We ran PBE on ordered Ge0.5Si0.5O2 (space group P1, no. 1) (ordering with P1 symmetry, 50% of pairs unlike) (remark: doubtful: the cells may differ in a second way, such as a distortion that only some of them made, so their differences needn't come from the stated change) and found that its energy relative to the C2 order with 75% unlike pairs is -14.78 meV/atom.